freestanding (001)-oriented HfO2 thin film 6 cation layers thick, cut from the ferroelectric orthorhombic Pca2_1 phase, polar axis c, with 1 HF taken up on each face per 26 Å² cell, faces named by its polarization as cut
functional: HSE06 on r2SCAN+rVV10 geometries
remark: not checked against measurements; the film left that phase as it relaxed, and what it became depends on the search
slab energy in excess of the bulk crystal and free HF at 0 K, divided by the total area of both surfaces: 0.194 J/m²
E_form from bulk monoclinic P21/c and free molecular HF at 0 K: 125.3 meV per cation